Computed values

a free-standing (100) film of 8 cation layers cut from tetragonal (P42/nmc) Hf0.5Zr0.5O2, indexed on a 3.6 × 3.6 × 5.2 Å cell, Hf and Zr in alternate planes, 1×2 cell, bare by r2SCAN+rVV10 (remark: not checked against measurements; it may have no barrier to the lower form; only metastable) -> average cation Bader charge in cation layer 1 (counted from the surface with the higher vacuum level) 2.61 e, average cation Bader charge in cation layer 2 (counted from the surface with the higher vacuum level) 2.65 e, average cation Bader charge in cation layer 3 (counted from the surface with the higher vacuum level) 2.68 e, average cation Bader charge in cation layer 4 (counted from the surface with the higher vacuum level) 2.67 e, average cation Bader charge in cation layer 5 (counted from the surface with the higher vacuum level) 2.68 e, average cation Bader charge in cation layer 6 (counted from the surface with the higher vacuum level) 2.67 e
free-standing GeO2 in the rutile structure (P42/mnm, (101) slab, thickness = 6 cation layers), 2 by 1 cell, each surface having taken up 5 HF for every 46 Å² by r2SCAN+rVV10 (remark: not checked against measurements; some molecules are loosely bound and turn easily; sensitive to the arrangement of H) -> average cation Bader charge in cation layer 1 (counted from the surface with the higher vacuum level) 2.64 e, average cation Bader charge in cation layer 2 (counted from the surface with the higher vacuum level) 2.59 e, average cation Bader charge in cation layer 3 (counted from the surface with the higher vacuum level) 2.59 e, average cation Bader charge in cation layer 4 (counted from the surface with the higher vacuum level) 2.59 e, average cation Bader charge in cation layer 5 (counted from the surface with the higher vacuum level) 2.59 e, average cation Bader charge in cation layer 6 (counted from the surface with the higher vacuum level) 2.65 e